Calculated properties

PET-OMat-S (machine-learned potential) gives Mg4CdZnO6 in P2/m, no. 10 a polycrystalline shear modulus in the Voigt-Reuss-Hill approximation of 78.92 GPa and a modulus of elasticity (Hill average) of 200.5 GPa.

r²SCAN+D3(BJ) predicts that Pt4Se7Te in Cm, no. 8 ((001) in-plane biaxial strain of -2.4%) has a cell parameter a of 10.14 Å, a unit cell dimension b of 7.366 Å, a c of 8.439 Å, a density of 9.793 g/cm³, an average nearest-neighbour interatomic distance of 2.515 Å and a minimum distance from Pt to its nearest neighbors of 2.495 Å.

SCAN gives AuSbS2 in C2/m, no. 12 (4 GPa) (remark: doubtful) a Fermi-surface average of v_F of 8.926 10⁵ m/s.

GGA-PBEsol gives LuYAl2O6 in Imm2, no. 44 a static relative permittivity of 30.

r²SCAN predicts that TaNiGa2 in I4/mmm, no. 139 (remark: doubtful: it includes the strain energy of another functional's geometry) has a ΔE_f of 0.0 eV atom⁻¹.

PBE+D3 predicts that a 2D sheet of Bi2Te2O has a calculated band gap E_g of 0.9 eV.

r²SCAN gives Cr6C5 in C2/m, no. 12 a calculated band gap E_g of 0.0 eV.

MACE-MPA-0 (machine-learned potential) gives Cs2ClI in R-3m, no. 166 a second-order elastic constant C44 of 4.70 GPa, a Hill-averaged Poisson ratio of 0.335, a longitudinal sound speed in the polycrystalline material of 1.804 km/s, an isotropic aggregate V_S of 0.899 km/s and a Debye temperature from elastic constants of 80.90 K.